Within DFT (r2SCAN), Ir replacing Pb in lead zirconate titanate 50/50 (Pb2ZrTiO6) (R3m, #160) (at the 3a Wyckoff position with 9 O nearest neighbours, average distance 2.77 Å) is found to have a Bader charge on Ir for defect charge state q = +4 of 2.16 e, a Bader charge on Ir for defect charge state q = +2 of 1.57 e, a Bader charge on Ir for defect charge state q = +1 of 1.23 e, a Bader charge on Ir for defect charge state q = 0 of 0.87 e and a Bader charge on Ir for defect charge state q = -1 of 0.51 e.